According to r2SCAN, ordered In0.5Al0.5As0.25P0.75 (No. 160) has a calculated smallest direct gap of 1.494 eV.

According to LC-ωPBE, Na2ThAs2 (No. 164) (-1.2% (11-20) biaxial strain) has a calculated smallest direct gap of 6.489 eV, a strain energy Es of 2.442 meV/atom and a mean in-plane normal stress in the tension-positive convention of -1.291 GPa.

At the PBEsol level, LuGaB2O6 (R-3) shows a calculated smallest direct gap of 5.011 eV.

According to DD-r²SCANH, 10H-ZnS (-0.75% (11-20) biaxial strain) has a calculated smallest direct gap of 3.993 eV. In the lab, unstrained ZnS (zinc blende, F-43m) shows a band gap of 3.68 eV (direct, bulk).

According to revTPSS, ordered Sc0.25In0.5Al0.25N (No. 65) (under uniaxial strain of -3% in the [001] direction, other dimensions fixed) has a calculated smallest direct gap of 1.204 eV.

At the r2SCAN level, ordered Cs0.5Rb0.5PF4 (No. 5) (lattice fixed to that of CsRbAs2F8) shows a calculated smallest direct gap of 5.184 eV.

According to LDA, ordered Hg0.5Zn0.5S (No. 31) has a calculated smallest direct gap of 0.432 eV.

At the LDA level, monoclinic AlNbO4 (under biaxial strain of +2% in the (001) plane, other dimensions fixed) shows a calculated smallest direct gap of 3.612 eV.